Calculations on the (101) surface of Sr5Cu2O8 (I4/mmm) with PET-MAD yield an adsorption energy of whole H2 by a learned potential, which relaxed the structures of -0.08 eV.

Calculations on the monoclinic ordered Mg0.25Zn0.75O (010) surface (Cm, #8) with PET-MAD yield an adsorption energy of whole H2 by a learned potential, which relaxed the structures of -0.17 eV.